Relaxed structures from a DFT study of an N vacancy near the interface of Al2O3 on Al0.25Ga0.75N(0001)

They can include metastable forms and reference structures, such as a clean host or a free molecule. Learned potentials proposed many of the starting structures, and made any amorphous part.

A periodic cell (Al142Ga112H8N149O158, net moment 1 μB), relaxed in HSE06:
569
Lattice="11.037 11.47 0 -11.92 11.47 0 -0.3357 -0.4538 23.5157" pbc="T T T"
N -8.432 12.363 0.025
N 3.05 12.358 0.017
N -6.343 14.651 0.048
N 5.135 14.653 0.047
N 2.527 4.009 0.131
N -0.521 4.803 0.132
N -3.637 5.499 0.076
N 0.804 10.085 0.074
N 2.087 15.468 0.122
N -0.968 16.261 0.118
N -4.072 16.963 0.067
N 0.36 21.565 0.069
N 0.36 1.689 0.212
N 4.724 6.288 0.187
N -4.559 8.596 0.193
N 6.927 8.597 0.181
N 3.957 9.343 0.237
N -0.085 13.146 0.212
N -3.196 13.867 0.16
N 8.287 13.875 0.159
N 4.267 17.763 0.211
N 1.744 7.087 0.287
N -1.431 7.847 0.341
N -7.534 9.334 0.259
N -2.363 10.922 0.336
N 9.117 10.926 0.328
N -5.387 11.636 0.327
N 6.099 11.644 0.316
N 1.292 18.553 0.286
N -1.877 19.314 0.327
Al -6.748 12.933 0.734
Al 4.731 12.932 0.729
Ga 1.741 13.649 0.727
Ga -9.736 13.659 0.738
Ga -4.571 15.19 0.69
Ga 6.906 15.191 0.692
Ga -1 3.012 0.76
Ga 1.227 5.268 0.822
Ga -1.91 6.002 0.816
Ga -4.943 6.766 0.785
Al 3.511 7.584 0.809
Ga -8.914 10.63 0.766
Ga 2.569 10.626 0.757
Ga -0.52 11.334 0.82
Ga -1.443 14.473 0.757
Ga -7.598 15.939 0.767
Ga 3.876 15.936 0.771
Ga 0.78 16.724 0.807
Ga -2.345 17.469 0.808
Ga -5.373 18.236 0.771
Ga -0.963 22.815 0.812
Ga 0.363 8.35 0.868
Ga -2.813 9.095 0.905
Ga 8.671 9.097 0.897
Al -5.817 9.839 0.867
Al 5.674 9.844 0.851
Al -3.638 12.188 0.888
Al 7.845 12.194 0.883
Al 3.042 19.048 0.852
Ga -0.086 19.826 0.855
N -0.963 2.981 2.711
N 4.31 4.497 2.728
N -4.965 6.801 2.741
N 6.538 6.802 2.725
N 3.453 7.58 2.685
N 5.674 9.901 2.736
N -8.933 10.68 2.728
N 2.547 10.665 2.719
N -6.755 12.869 2.679
N 4.724 12.863 2.674
N 1.706 13.636 2.703
N -9.771 13.662 2.716
N -1.407 14.433 2.712
N -4.526 15.197 2.691
N 6.949 15.196 2.692
N 3.867 15.961 2.73
N 2.951 19.036 2.739
N 1.245 5.34 2.798
N -1.877 6.014 2.767
N 0.412 8.285 2.83
N -2.756 9.087 2.821
N 8.73 9.094 2.814
N -5.824 9.893 2.753
N -0.528 11.354 2.765
N 10.947 11.38 2.755
N -3.682 12.15 2.767
N 7.802 12.159 2.76
N 0.795 16.772 2.761
N -2.304 17.482 2.763
N -0.05 19.782 2.796
Ga 4.776 6.284 3.34
Al 1.768 7.077 3.349
Ga 3.887 9.385 3.334
Al -5.425 11.656 3.342
Al 6.064 11.659 3.336
Al -8.485 12.415 3.344
Al 2.995 12.397 3.337
Ga -6.288 14.669 3.323
Ga 5.189 14.663 3.322
Ga 2.102 15.443 3.347
Ga 0.36 1.707 3.361
Ga 2.545 3.999 3.37
Ga -0.539 4.757 3.392
Ga -3.659 5.502 3.362
Ga -1.417 7.798 3.392
Ga -4.532 8.579 3.41
Ga 6.959 8.582 3.398
Ga -7.618 9.373 3.351
Ga 0.814 10.1 3.42
Ga -2.32 10.885 3.4
Ga 9.163 10.894 3.394
Ga -0.079 13.157 3.36
Ga -3.19 13.944 3.356
Ga 8.291 13.951 3.357
Ga -0.971 16.212 3.382
Ga -4.083 16.973 3.356
Ga 4.302 17.755 3.355
Al 1.235 18.516 3.377
Ga -1.851 19.276 3.382
Ga 0.363 21.591 3.4
N -5.409 11.654 5.244
N 6.079 11.652 5.237
N 0.303 1.728 5.319
N -2.712 2.469 5.316
N 2.489 4.061 5.322
N -0.611 4.684 5.339
N -3.698 5.536 5.315
N -6.701 6.314 5.313
N 4.82 6.31 5.293
N -1.493 7.825 5.333
N 6.996 8.564 5.35
N -7.653 9.397 5.302
N 3.864 9.414 5.28
N -10.659 10.131 5.346
N 9.172 10.84 5.347
N -8.534 12.396 5.262
N 2.946 12.352 5.255
N -0.135 13.161 5.318
N -3.146 13.944 5.315
N -6.294 14.694 5.281
N 5.187 14.677 5.28
N 2.093 15.438 5.299
N -0.994 16.164 5.342
N -4.104 17.013 5.309
N 1.216 18.503 5.276
N -1.884 19.304 5.333
N -4.51 8.563 5.361
N 0.823 10.035 5.363
N -2.315 10.832 5.351
Ga 3.391 7.579 5.793
Ga 4.298 4.526 5.889
Ga -1.91 6.015 5.926
Al -4.967 6.805 5.912
Al 6.539 6.809 5.905
Ga -8.06 7.587 5.916
Al -2.766 9.084 5.937
Al 8.738 9.085 5.928
Ga -5.86 9.874 5.916
Ga 5.643 9.87 5.909
Al -8.938 10.648 5.926
Al 2.544 10.607 5.921
Ga -3.641 12.149 5.926
Ga 7.838 12.147 5.925
Ga -6.755 12.909 5.902
Ga 4.721 12.889 5.896
Ga 1.646 13.651 5.946
Al -1.42 14.413 5.946
Ga -4.516 15.206 5.914
Ga 6.956 15.195 5.919
Ga 3.867 15.973 5.891
Ga 0.777 16.719 5.95
Ga -2.313 17.49 5.92
Ga -0.097 19.799 5.936
Ga -0.092 -0.077 5.965
Ga 2.075 2.236 5.951
Al -0.996 2.946 5.954
Ga 1.113 5.36 5.988
Ga 0.326 8.183 5.966
Ga -0.53 11.345 5.966
N 4.261 4.497 7.83
N -4.957 6.807 7.801
N 6.529 6.808 7.792
N 3.401 7.613 7.798
N -2.737 9.096 7.833
N 8.751 9.098 7.825
N -8.918 10.612 7.826
N 2.558 10.603 7.82
N 4.71 12.911 7.849
N 3.821 15.964 7.832
N -0.062 -0.049 7.923
N 2.049 2.233 7.927
N -0.993 2.901 7.865
N -4.052 3.696 7.873
N -1.878 6.007 7.869
N -8.053 7.625 7.869
N 0.333 8.31 7.912
N -5.902 9.879 7.864
N 5.58 9.87 7.856
N -0.504 11.411 7.921
N -3.641 12.174 7.885
N 7.835 12.171 7.885
N -6.766 12.919 7.854
N 1.611 13.693 7.923
N -1.425 14.371 7.857
N -4.488 15.171 7.867
N 0.805 16.695 7.927
N -2.305 17.48 7.862
N -0.097 19.787 7.886
N 1.231 5.218 7.965
Ga -6.731 6.297 8.415
Ga 4.741 6.308 8.385
Ga -4.529 8.618 8.441
Ga 6.959 8.617 8.432
Al 3.845 9.364 8.44
Ga -6.3 14.711 8.435
Ga 5.175 14.7 8.438
Al 0.323 1.691 8.547
Al -2.741 2.444 8.463
Al 2.565 3.971 8.481
Ga -0.593 4.713 8.519
Ga -3.654 5.519 8.472
Ga 1.671 7.048 8.51
Ga -1.439 7.786 8.515
Al -7.63 9.381 8.468
Ga -10.674 10.096 8.536
Ga 0.804 10.09 8.534
Ga -2.291 10.883 8.502
Ga 9.19 10.885 8.499
Ga -5.426 11.665 8.502
Ga 6.05 11.657 8.498
Ga -8.531 12.397 8.508
Ga 2.948 12.385 8.505
Al -0.117 13.153 8.539
Al -3.177 13.919 8.457
Al 2.124 15.436 8.478
Ga -1.017 16.185 8.502
Ga -4.085 16.993 8.463
Ga 1.232 18.523 8.506
Ga -1.865 19.262 8.502
N -2.71 2.467 10.347
N -6.717 6.277 10.336
N 4.761 6.284 10.313
N 3.847 9.405 10.345
N -3.147 13.941 10.34
N 2.65 3.979 10.394
N -3.678 5.535 10.421
N -4.548 8.699 10.376
N 6.936 8.699 10.367
N -7.63 9.415 10.366
N -2.269 10.882 10.449
N 9.211 10.883 10.447
N -6.32 14.743 10.372
N 5.155 14.738 10.375
N 2.205 15.447 10.39
N -4.114 17.008 10.412
N 0.299 1.682 10.499
N -0.615 4.697 10.488
N 1.691 7.027 10.485
N -1.427 7.757 10.46
N -10.632 10.044 10.502
N 0.846 10.041 10.502
N -5.464 11.678 10.464
N 6.012 11.673 10.459
N -8.557 12.363 10.479
N 2.921 12.357 10.476
N -0.142 13.149 10.492
N -1.048 16.168 10.474
N 1.248 18.497 10.48
N -1.861 19.229 10.45
Ga -4.082 3.713 10.918
Ga 1.228 5.197 10.887
Ga 6.497 6.868 10.948
Ga -4.519 15.187 10.913
Ga 0.788 16.668 10.889
Al -1.029 2.929 11.047
Al 4.38 4.566 10.977
Ga -4.983 6.867 10.962
Ga -7.988 7.598 10.971
Ga 3.491 7.595 10.967
Ga -2.739 9.107 11.003
Ga 8.744 9.106 10.997
Al -5.891 9.91 10.988
Al 5.586 9.903 10.975
Ga -6.801 12.987 11.024
Ga 4.676 12.98 11.024
Al -1.466 14.401 11.039
Al 3.936 16.029 10.986
Ga 2.081 2.231 11.067
Ga 0.335 8.253 11.143
Al -8.93 10.603 11.109
Al 2.551 10.595 11.103
Ga -3.642 12.16 11.054
Ga 7.832 12.153 11.056
Ga 1.639 13.696 11.062
Ga -0.105 19.725 11.143
Ga -1.951 6.008 11.178
Ga -11.983 11.285 11.183
Ga -0.504 11.284 11.182
Ga -2.386 17.48 11.167
H -3.603 12.192 12.594
H 7.864 12.177 12.596
O 1.151 4.988 12.72
O 6.603 7.348 12.715
O -4.878 7.352 12.726
O -6.151 9.91 12.729
O 5.325 9.903 12.716
O -4.585 14.838 12.747
O -7.182 16.233 12.744
O 0.712 16.459 12.719
O -7.6 7.482 12.773
O 3.881 7.477 12.768
O -2.409 8.959 12.825
O -7.181 13.492 12.846
O 4.295 13.49 12.844
O 6.891 14.836 12.751
O 4.292 16.23 12.753
O -2.848 20.427 12.819
O -1.076 2.974 12.873
O -8.89 10.787 12.906
O 2.591 10.784 12.901
O -1.515 14.446 12.865
O 1.877 2.427 12.991
O -2.48 6.112 13.013
O 0.234 7.872 13.048
O -0.241 10.725 12.989
O 1.435 13.896 12.987
O -2.915 17.582 13.004
O -0.204 19.343 13.046
O -0.683 22.196 12.99
Al -3.32 7.648 13.56
Al -6.228 14.854 13.623
Al 5.248 14.85 13.627
Al -3.76 19.115 13.55
Al 0.511 3.559 13.666
Al -6.155 8.298 13.694
Al 5.326 8.291 13.686
Al -3.164 14.319 13.746
Al 0.07 15.029 13.663
Al -2.725 2.851 13.753
Al 3.996 6.037 13.793
Al 0.835 6.37 13.784
Al -7.317 10.739 13.836
Al 4.165 10.733 13.828
Al 3.555 17.512 13.796
Al 0.396 17.841 13.784
Al -0.901 9.192 13.944
Al -1.342 20.661 13.943
Al -8.592 13.631 13.983
Al 2.884 13.628 13.981
Al -10.337 11.149 14.187
Al 1.141 11.149 14.186
O -0.366 5.358 14.601
O 2.412 6.168 14.646
O -3.223 12.75 14.622
O 8.256 12.749 14.621
O -0.806 16.828 14.598
O 1.971 17.638 14.648
O 6.972 8.559 14.747
Al -2.147 5.707 14.799
O -4.508 8.563 14.756
O -6.367 11.869 14.817
O 5.11 11.866 14.811
O -7.765 15 14.844
O 3.714 14.99 14.847
Al -2.586 17.176 14.793
O -6.372 6.782 14.914
O 5.109 6.778 14.908
O -7.232 9.309 14.868
O 4.251 9.304 14.861
O -1.884 7.602 14.991
O -8.808 12.152 14.99
O 2.667 12.151 14.989
O -2.893 15.425 15.047
O -2.323 19.072 14.987
O 0.449 0.797 15.068
O -2.453 3.957 15.054
O 0.751 9.646 15.123
O -1.994 10.194 15.115
O 9.485 10.194 15.112
O 0.006 12.267 15.065
O -5.224 14.381 15.082
O 6.257 14.379 15.083
O 0.311 21.116 15.123
Al -1.746 11.916 15.259
Al 9.733 11.916 15.258
O 0.842 3.351 15.4
Al -4.867 12.554 15.434
Al 6.61 12.551 15.43
O 0.401 14.82 15.397
O -3.955 5.852 15.539
O -4.395 17.321 15.531
Al -3.463 9.541 15.839
Al 8.016 9.538 15.832
Al -4.965 7.24 16.008
Al 6.514 7.238 16.002
Al -3.974 4.137 16.185
Al -4.413 15.607 16.181
Al -0.117 4.741 16.329
Al -0.558 16.21 16.326
Al 2.362 6.345 16.417
O -4.198 11.009 16.406
O 7.28 11.006 16.4
Al -7.395 12.221 16.354
Al 4.08 12.219 16.35
Al 1.92 17.815 16.419
Al 0.554 1.93 16.557
Al -7.446 9.028 16.557
Al 4.034 9.025 16.55
Al 0.112 13.399 16.556
Al -7.56 15.328 16.587
Al 3.916 15.324 16.589
O -8.96 8.097 16.731
O 2.519 8.098 16.728
O -1.163 1.286 16.779
O -1.728 5.692 16.822
Al 0.992 9.106 16.772
O -1.605 12.754 16.779
O -2.17 17.16 16.816
Al 0.551 20.576 16.772
O 0.749 6.136 16.871
Al -1.833 7.472 16.911
O 0.306 17.605 16.871
Al -2.273 18.94 16.908
O -3.489 8.175 16.982
O -5.759 12.802 17.035
O 5.718 12.798 17.03
O -3.931 19.643 16.976
O -8.096 13.732 17.133
O 3.383 13.729 17.137
O -6.166 7.946 17.225
O 5.311 7.942 17.219
O -5.984 15.883 17.234
O 5.493 15.88 17.234
O 3.277 5.113 17.289
O -0.669 8.774 17.303
O -7.521 10.659 17.301
O 3.956 10.656 17.294
O 2.834 16.58 17.288
O -1.111 20.244 17.301
O -0.203 3.413 17.555
O -0.643 14.881 17.552
O -2.983 3.704 17.67
O -3.423 15.171 17.665
Al -4.749 11.752 17.929
Al 6.731 11.75 17.923
Al -1.863 2.386 17.952
O -10.405 12.798 17.999
O 1.069 12.797 17.999
Al -2.304 13.853 17.952
O -9.913 9.803 18.362
O 1.566 9.802 18.361
Al -2.395 5.245 18.562
O -3.427 12.571 18.65
O 8.052 12.572 18.645
Al -2.835 16.712 18.556
Al -8.659 13.704 18.808
Al 2.827 13.705 18.814
O -1.752 7.114 18.865
Al -6.412 7.587 18.948
Al 5.067 7.584 18.943
O -2.192 18.58 18.86
Al -1.197 9.21 18.977
Al -1.635 20.683 18.974
O -5.574 10.706 19.09
O 5.906 10.704 19.082
Al -10.395 11.385 19.102
Al 1.082 11.385 19.1
Al -6.03 16.012 19.056
Al 5.449 16.017 19.055
O 2.103 3.592 19.214
Al 2.925 5.22 19.242
O -2.792 10.017 19.226
O 8.688 10.018 19.218
Al -7.394 10.571 19.216
Al 4.085 10.571 19.208
O -0.632 10.923 19.187
O 1.667 15.062 19.216
Al 2.487 16.691 19.245
O -1.072 22.397 19.185
Al 0.275 3.367 19.339
O 4.649 5.92 19.308
O -7.738 8.734 19.267
O 3.742 8.732 19.266
Al -0.162 14.833 19.335
O 4.208 17.392 19.303
O 1.684 6.564 19.36
O 1.244 18.033 19.36
O -0.924 2.066 19.483
O -0.834 4.846 19.501
Al 1.942 8.367 19.526
O -8.524 11.996 19.473
O 2.954 11.995 19.468
O -1.363 13.532 19.482
O -7.137 14.661 19.532
O 4.346 14.666 19.535
O -1.275 16.31 19.497
Al 1.501 19.837 19.528
O -3.949 5.119 19.581
Al -2.073 11.862 19.569
Al 9.405 11.864 19.567
O -4.388 16.585 19.574
Al -0.185 6.575 19.697
Al -4.37 9.606 19.733
Al 7.111 9.604 19.723
Al -0.626 18.041 19.692
O -4.99 8.017 19.817
O 6.492 8.015 19.806
O 0.116 8.429 19.96
O -0.325 19.897 19.956
O -10.338 11.124 21.022
O 1.143 11.121 21.022
O 0.545 3.531 21.224
O 3.042 5.037 21.173
O -7.501 10.532 21.195
O 3.985 10.536 21.182
O -5.211 13.468 21.23
O 6.273 13.483 21.23
O 0.105 14.996 21.218
O 2.602 16.508 21.176
O -9.435 8.588 21.348
O 2.048 8.589 21.345
O -2.633 11.996 21.296
O 8.844 11.999 21.292
O -8.52 13.674 21.437
O 2.963 13.672 21.429
Al -6.7 14.322 21.419
Al 4.781 14.33 21.422
O -6.126 16.143 21.414
O 5.347 16.154 21.429
O -2.543 3.772 21.488
Al -3.892 5.046 21.52
O -0.666 6.289 21.465
O -4.245 9.675 21.504
O 7.234 9.674 21.494
Al 2.74 11.845 21.548
O -2.987 15.231 21.478
Al -4.329 16.511 21.512
O -1.11 17.753 21.457
O -3.463 6.845 21.617
O -6.662 7.559 21.606
O 4.822 7.558 21.594
O -1.456 9.196 21.635
Al 0.474 9.516 21.633
Al -8.743 11.847 21.555
O -3.905 18.31 21.605
O -1.899 20.665 21.628
Al 0.03 20.989 21.633
Al -0.886 4.468 21.725
Al -1.33 15.93 21.714
Al 2.237 3.558 21.759
Al 4.472 5.809 21.835
Al -4.859 7.993 21.763
Al 6.624 7.991 21.753
Al -3.594 13.505 21.779
Al 7.89 13.512 21.779
Al 1.797 15.024 21.752
Al -7.814 8.924 21.907
Al 3.673 8.928 21.887
Al 4.021 17.284 21.858
Al -1.852 7.46 22.027
Al -2.733 10.394 22.031
Al 8.745 10.394 22.024
Al -2.295 18.926 22.016
H 0.022 1.215 22.708
H -0.429 12.666 22.708
H 1.358 6.651 22.785
H -5.694 11.164 22.819
H 5.791 11.176 22.808
H 0.926 18.122 22.783
